Calculated properties

Formula, Space group, Method, Result
Fr₂K₃H₅ (francium potassium hydride), "C2/m, #12", r2SCAN+rVV10, nearest-neighbour bond length d(K–H) 2.63 Å; nearest-neighbour bond length d(Fr–H) 3.17 Å
CH₈AsN₃O₄, "P2₁/c, #14", r2SCAN+rVV10, electron effective mass at 5° from the normal to the ab plane 0.63 m_e; electron effective mass perpendicular to that direction 0.71 m_e
Ba₆Rh₅O₁₅ (barium rhodium oxide), "R32, #155", r2SCAN meta-GGA, logarithmic derivative of the magnetic moment with respect to volume 10.7; bulk modulus 90.4 GPa
Na₂TlGa₃I₆ (sodium thallium gallium iodide), "C2/m, #12", r2SCAN+rVV10, calculated band gap 2.16 eV
CaPdZn₁₁ intermetallic, "C2/m, #12", r2SCAN meta-GGA, unscreened free-electron (Drude) plasma energy 5.69 eV; minimum unscreened plasma energy over polarizations 5.16 eV; lowest plasmon frequency 11.97 eV; quasi-static Q_LSPR (−ε1/ε2) at 633 nm 0.86; αs (opaque sample) 24 %; luminous transmittance of a 10 nm thick film 22 %
CsNb4Br11, Pmma, r2SCAN+rVV10, nearest-neighbour bond length d(Nb–Br) 2.55 Å; nearest-neighbour bond length d(Cs–Br) 3.66 Å
La₂TaMoN₅ (lanthanum tantalum molybdenum nitride), "P2₁, #4", r2SCAN meta-GGA, Mo NQCC (absolute value) 4.56 MHz; highest Mo NQR frequency 1.28 MHz
YCu11Zn, C2/m, r2SCAN meta-GGA, width of the hyperbolic region 0.00 eV; average imaginary part of the interband relative permittivity (800–2500 nm) 53